Simulation summary

Within LAK on r2SCAN geometries, an O atom (bonded to 1 In, 1 Ga and 2 Zn; 3.26 Å from the defect) at interstitial H (charge -1; as a hydroxyl; nearest metals Zn at 2.4 Å, Zn at 2.4 Å, In at 2.5 Å, Ga at 2.6 Å and In at 2.6 Å) in amorphous phase of InGaZnO4 (270 K/ps quench) (remark: such values missed their lab check; a learned potential made the glass; metals trap two of the electrons, and in HSE06 such forms are almost never as stable as charge +1) is found to have a ¹⁷O quadrupolar coupling constant C_Q of -3.44 MHz.